Calculated properties

crystal; symmetry; case; theory; remark; result; experimental value
Cs2AuAs; Cmcm; at 4 GPa; DFT-r2SCAN; doubtful; "average electronic part of the relative permittivity 7.325; orientationally averaged refractive index in the long-wavelength limit 2.706"; -
MoFe8; I4/mmm; -; DFT-r2SCAN; doubtful; "DOS within ~0.2 eV of E_F 0.729 states/eV per atom; degree of spin polarisation around E_F -3.20 %; largest single-site spin moment (m_max) 2.673 μ_B"; -
ordered Hg0.4Zn0.6S; R3m; +2% uniaxial deformation along [11-20]; DFT-r2SCAN; -; atomic volume 22.1 A^3/atom; -
Na2IrNi; R3m; -; rVV10; -; ΔH_f 0.30 eV per atom; -
RuAl2; I4/mmm; +0.75% uniaxial strain along [001]; HISS; -; atomic volume 13.5 A^3/atom; -
Pd2Cd5Au; Cmmm; -; r2SCAN+SOC; -; atomic volume 18.1 A^3/atom; -
RuPt2AuAl2; P-4m2; -; DFT-r2SCAN; -; "density ρ 11.73 g/cc; nearest-neighbor distance averaged over all atoms 2.551 Å; unit-cell parameter a 4.051 Å; cell length c 6.403 Å; average distance from the Au site to its 4 nearest neighbors 2.685 Å"; -
AgPdGa; P-6m2; -; PET-OMat-S (machine-learned potential); -; bulk modulus B_0 110 GPa; -
HfRhP; F-43m; -; DD-PBE0; -; calculated smallest direct gap 1.227 eV; -
CaCo2SiP; I4mm; -; DFT-PBEsol; -; ΔH_f -0.84 eV per atom; -
Mo3S3SeTe2; Cm; -; r2SCAN+D3(BJ); -; atomic volume 20.9 A^3/atom; -
w-AlN; -; +2% uniaxial deformation along [0001], cell otherwise fixed; DD-r2SCANH; -; calculated smallest direct gap 6.426 eV; unstrained AlN (P63mc): band gap = 6.02 eV